At the HSE06 on r2SCAN geometries level, a hydroxyl's H at interstitial H (charge +1) in underdense amorphous InGaZnO4 of density 4.75 g/cm³ (remark: such values missed their lab check, which had only other elements; a learned potential made the glass; some sites aren't minima in HSE06; some sites include a lasting rearrangement of the glass) shows a size of the quadrupole coupling C_Q of ²H (mean over 32 sites) of 0.255 MHz, a size of the quadrupole coupling C_Q of ²H (lowest of 32 sites) of 0.114 MHz, a size of the quadrupole coupling C_Q of ²H (highest of 32 sites) of 0.313 MHz, a scatter (1σ) of the size of the quadrupole coupling C_Q of ²H (over 32 sites) of 0.049 MHz, a size of the quadrupole coupling C_Q of ²H (mean over the 4 sites where its O is bonded to 1 Ga and 1 Zn) of 0.243 MHz and a size of the quadrupole coupling C_Q of ²H (mean over the 4 sites where its O is bonded to 2 In) of 0.290 MHz.